r2SCAN ΔSCF on r2SCAN+rVV10 geometries run on bare Pt(111), surface Pt atom (bonded to 9 Pt, and to O of the adsorbate; level with the adsorbate-free surface's top heavy atom) beside intact adsorbed acetylacetone (enol), coverage 0.94 per nm² (remark: its lab check passed, but had no case like this) finished: BE(Pt 4f7/2) relative to the Fermi edge with single-line experimental calibration = 71.29 eV, Pt 4f7/2 core-level shift with respect to the substrate line = 0.23 eV, initial-state component of the Pt 4f7/2 binding energy shift with respect to the substrate line = 0.14 eV, Pt 4f7/2 core-level shift from the substrate line (final-state part only) = 0.09 eV